First-principles data

Crystal  Symmetry  measured  Theory  Formation energy [eV per atom]
Ta<sub>4</sub>O<sub>5</sub>  I4<sub>1</sub>/amd  -  DFT (r2SCAN)  -2.38
germanium phosphide  Fm-3m  GeP (C2/m): formation enthalpy -21 kJ/mol (298.15 K)  r2SCAN+rVV10  0.12
epsilon-iron(III) oxide-hydroxide  -  FeO(OH) (goethite (α), Pnma): formation enthalpy -559.3 kJ/mol (298 K)  r2SCAN+U  -1.48
Nb3MoN4  P-6m2  -  DFT (r2SCAN)  -1.11